Simulation summary

Crystal & Symmetry & System & Functional & Calculated band gap [eV] \\
\hline
ordered InAl$_{0.5}$Ga$_{0.5}$O$_3$ & R3, rhombohedral & (0001) in-plane biaxial strain of +1.2% & HSE06@PBE & 3.2 \\